DFT results

β-gallium oxide [C2/m], F-Li pair (F(O)–Li(Ga)), charge +1, spin 1, on the Ga site with 4 O at a mean 1.84 Å and the O site with 3 Ga at a mean 1.91 Å, about Cs symmetry, nucleus: Ga with 4 O at 1.83 to 1.86 Å, 3.27 Å from the atom with the most spin by DFT-HSE06 (remark: the isotropic part lacks core polarization) => principal ⁶⁹Ga hyperfine value (smallest in size) -17.9 MHz, principal ⁶⁹Ga hyperfine value (middle in size) -19.1 MHz, principal ⁶⁹Ga hyperfine value (largest in size) -19.2 MHz
the reaction HF* → F* + H* on Ru/Si-terminated CsCl-type RuSi(110) precovered with 14.4 F per nm², 0.97 nm² cell by RPBE//rev-vdW-DF2 (remark: the surface itself rearranges; the layer rearranges into a lower form than its reference; an adsorbed state may be short-lived; the layer has a lower arrangement that the search missed; counts from the reactant's rearranged layer; the search may have missed a lower arrangement of the layer; may include a further rebuilding of the surface; the layer is metastable; the reactant is unbound in this method, so this means little) => activation barrier from the adsorbed reactant 1.54 eV